Task: estimate the r2SCAN+rVV10 result for Ca5CrN5 in C2/m.
Answer: magnetic moment per atom 0.00 μB per atom

Task: estimate the Boltzmann equation in the hybrid HSE06 result for InTa3O9 in P21/m (temperature: 300).
Answer: average κL at 300 K (HSE06, BTE) 2.54 W m⁻¹ K⁻¹, min. principal κL (300 K, BTE, HSE06) 1.63 W m⁻¹ K⁻¹, max/min LTC anisotropy at 300 K (DFT-HSE06 + BTE) 2.17, average phonon linewidth-to-frequency ratio at 300 K from the Boltzmann transport equation with HSE06 4.29 % and relative weight of the Wigner coherence term in κ_lat at 300 K (BTE with the HSE06 hybrid functional) 29.15 %